zircon-type BTaO₄ (100), 9.3 Å slab
functional: DFT-PBE
EA: 4.4 eV

LiBiCl4 (C2/m), sheet, 3 layers
functional: HSE06@PBE
EA: 4.3 eV

Pb5S3Se2 (R-3m), (11-20) surface, 8.5 Å film
functional: DFT (LDA)
EA: 3.7 eV

tetragonal GeSiO₄ (100) (No. 113), 6.5 Å slab
functional: DFT-PBEsol
EA: 5.6 eV

cubic K₂PdCl₆ (111) (No. 225), 17.2 Å slab
functional: DFT-PBE
EA: 5.6 eV

monoclinic Ca₃MnO₄ (010) (No. 12), 6.6 Å slab
functional: PBE+U
EA: 0.8 eV

anatase TiO₂ (110) (No. 141), 6.7 Å slab
functional: DFT-PBE
EA: 4.3 eV
expt.: TiO2 (anatase, I41/amd): electron affinity 3.9 eV

karrooite (MgTi₂O₅), (001) surface plane, 5.0 Å slab
functional: DFT-PBE
EA: 3.2 eV

tetragonal Sr₂ZrTiO₆ (100) (No. 87), 11.2 Å slab
functional: DFT-PBE
EA: 3.2 eV

orthorhombic Ba₂CdAs₂ (100) (No. 36), 9.1 Å slab
functional: PBE+D3
EA: 2.9 eV

orthorhombic Ga₃As₂Sb (010) (No. 44), 12.3 Å slab
functional: PW91
EA: 4.0 eV

Ga2AlAs3 (Imm2), (010) surface, 12.1 Å film
functional: HSE06@PBE
EA: 3.9 eV

H2NiO2 (P-3m1), sheet, 3 layers
functional: hybrid DFT (HSE06)
EA: 1.1 eV

trigonal ScInAl₂N₄ (112̄0) (No. 156), 8.3 Å slab
functional: B3LYP
EA: 2.7 eV

1T-HfS₂ (No. 164), freestanding sheet, 2L
functional: rev-vdW-DF2
EA: 5.4 eV

Ge₂PBr, I substitutional on Br (IBr) in a sheet, sublattice concentration 1/8
functional: HSE06@PBE
remark: doubtful
EA: 4.1 eV

trigonal Al₂NP (112̄0) (No. 156), 7.0 Å slab
functional: DFT-PBE
EA: 3.8 eV

rhombohedral Ag₂BrI (112̄0) (No. 160), 8.9 Å slab
functional: DFT-PBEsol
EA: 4.2 eV

matlockite-type BaFCl (100) (No. 129), 8.9 Å slab
functional: HSE06@PBE
EA: 1.1 eV

Ga2AlP3 (I-4m2), (100) surface, 7.7 Å film
functional: DFT (r2SCAN)
EA: 4.2 eV

rhombohedral CsCd₄P₃ (112̄0) (No. 166), 8.7 Å slab
functional: PBE+D3(BJ)
EA: 3.1 eV

Ge₃H, freestanding sheet
functional: WC
EA: 4.0 eV

beta-GaSe (P63/mmc), sheet, 1 layer
functional: rev-vdW-DF2
EA: 4.2 eV
expt.: GaSe (phase not stated): electron affinity 3.35 eV

layered hexagonal AlN (101̄0), 14.3 Å slab
functional: PBE0@PBE
EA: 2.0 eV
expt.: AlN (phase not stated): electron affinity 1.9 eV (clean surface, approximate)

monoclinic In₄Se₃S (No. 12), freestanding sheet, 2L
functional: HSE06@PBE
EA: 4.3 eV

K2Be2AsP (P-6m2), (11-20) surface, 7.6 Å film
functional: HSE06@PBE
EA: 1.8 eV

monoclinic Bi₃SbS₂Te₄ (No. 8), freestanding sheet, 2L
functional: r2SCAN+D4
remark: doubtful
EA: 4.3 eV

GaAlNP (P3m1), (11-20) surface, 8.7 Å film
functional: DFT-PBEsol
EA: 4.2 eV

chalcopyrite ZnSiP2 (I-42d), (110) surface, 5.7 Å film
functional: DFT-PBE
EA: 5.1 eV

GaAlO3 (R3c), (11-20) surface, 7.3 Å film
functional: PBE+D3(BJ)
EA: 4.7 eV

chalcopyrite MgSnP₂ (110), 4.2 Å slab
functional: revTPSS
EA: 4.1 eV

trigonal Ga₃AlN₄ (112̄0) (No. 156), 4.8 Å slab
functional: DFT-PBEsol
EA: 4.1 eV